Computed values

Formula, Case, Theory, Remark, log₁₀ of the surface reaction rate constant k (s⁻¹) from the adsorbed state at 25 °C, log₁₀ of the surface reaction rate constant k (s⁻¹) from the adsorbed state at 250 °C, log₁₀ of the surface reaction rate constant k (s⁻¹) from the adsorbed state at 600 °C
"α-cristobalite SiO₂ (101) slab, NH₂ coverage 4.9 nm⁻²", "etch step (*O)2SiF2 + HF(g) + HF(g) → (*O)SiF3 + *OH + HF(g) (HF breaking the Si-O back bond, with a second HF as the proton's relay; once the site has reacted with 1 HF), in-plane cell area of 1.63 nm²", transition-state theory on RPBE//r2SCAN+rVV10, "r2SCAN+rVV10 missed its lab check on barriers; a higher saddle may lie on the way; the surface is metastable, as it has a lower form", -14.9, -3.3, 2.8